Calculated properties

We ran r²SCAN on tetragonal AcRu2Si2 (actinium ruthenium silicide) (I4/mmm) and found that its real part of the dielectric constant at a wavelength of 633 nm is 6.5 and its optical dielectric constant (imaginary part, 633 nm) is 15.

When rhombohedral intermetallic BaNiCuZn (R3m) is calculated with r²SCAN, the interband ε2 at 3 eV is 6.4 and the interband ε2 at 5 eV is 3.6.

We ran r²SCAN on tetragonal intermetallic LaZn2InAl (I-4m2) and found that its average net Bader charge per La atom is 1.44 e, its average net Bader charge per Zn atom is -0.70 e, its average net Bader charge per In atom is -0.39 e and its average net Bader charge per Al atom is 0.34 e.

We ran r²SCAN on monoclinic Cs2Au2Tl2O (cesium gold thallium oxide) (C2/m) and found that its N(EF) with SOC is 0.45 per eV per atom.

We ran r²SCAN on La2Mg16Zn (R3m) (remark: metallic, and in good metals electrons carry most of the heat) and found that its bulk modulus divided by modulus of rigidity is 1.29, its longitudinal sound velocity is 5.59 km s⁻¹, its shear-wave speed cs is 3.45 km s⁻¹, its average sound velocity is 3.81 km s⁻¹, its ΘD is 392 K and its minimum phonon thermal conductivity is 0.83 W m⁻¹ K⁻¹.

When monoclinic K3PaGe2Se6 (C2/m) is calculated with r2SCAN + SOC, the spin splitting of the valence band is 0.00 meV, the VB spin-splitting coefficient α is 0.00 eV Å, the CB spin splitting is 0.00 meV and the CB spin-splitting coefficient α is 0.00 eV Å.

When monoclinic intermetallic La2YScBi4 (P2/m) is calculated with r2SCAN+rVV10, the average net Bader charge per La atom is 1.53 e, the average net Bader charge per Y atom is 1.69 e, the average net Bader charge per Sc atom is 1.57 e and the average net Bader charge per Bi atom is -1.58 e.

We ran r2SCAN+rVV10 on orthorhombic CsK2PbCl5 (cesium potassium lead chloride) (Immm) and found that its principal component of the electric field gradient at the cesium site is 2.79 ×10²¹ V/m², its Cs quadrupolar asymmetry parameter ηQ is 1, its unsigned quadrupole coupling constant (QCC) of Cs is 0.232 MHz, its max. NQR freq. (Cs) is 0.044 MHz, its principal component of the electric field gradient at the potassium site is -1.42 ×10²¹ V/m² and its K quadrupolar asymmetry parameter ηQ is 0.54.